Task: estimate the rev-vdW-DF2 result for the band of the skeletal bend at C bonded to O and W (mixed with the skeletal bend at W bonded to four C and four Ru; the higher in wavenumber of 2 such; 2 modes per cell) at the reacting site after the step W(CO)5* → W(CO)4* + CO* (earlier: W(CO)6 dissociates at its bond to CO) on pristine Ru(0001) (lateral cell size 1.0 nm²) (remark: such values missed their lab check in r2SCAN+rVV10; the product may have lower forms).
Answer: ω_harm (intensity-weighted mean) 483 cm⁻¹

Task: estimate the RPBE result for Ru occupying Al sites at the coincidence-lattice interface of NiAl(110) against Si-terminated SiC(111) of the 3C polytype (areal solute density 1/1.16 nm⁻², commensurate 10:14 surface cells, θ = 10.9°, ε(SiC) = 1.4%, -0.6%) (remark: the same calculation in r2SCAN missed its lab check; an idealized interface, with no sites tried inside the SiC; includes a transfer of charge that parted faces wouldn't have).
Answer: Rice-Wang embrittlement energy per solute atom, signed negative for embrittlers and positive for cohesion enhancers, solute ending up on the SiC fracture surface 0.87 eV

Task: estimate the r2SCAN+rVV10 result for a C atom (bonded to H and 3 F) of intact adsorbed CHF3 on fluorinated monoclinic HfO₂(1̄11) surface (18.3 F/nm²) (coverage 0.76 × 10¹⁴ cm⁻²) (remark: the surface is metastable, as it has a lower form).
Answer: carbon–hydrogen bond length 1.09 Å, C-F bond length (min) 1.32 Å, max. C-F bond distance 1.39 Å and height relative to the topmost heavy atom of the surface before adsorption 1.4 Å

Task: estimate the hybrid DFT (HSE06) result for the Zn_Al–Zr_Al pair in AlN (lowest-energy configuration for each charge state) (remark: not checked against measurements).
Answer: (+1/0) defect level above the top of the valence band 0.41 eV, ∂(ε(+1/0) − E_VBM)/∂P -2 meV/GPa and pressure dependence of the (+1/0) level depth below EC, d(EC − ET)/dP 46 meV/GPa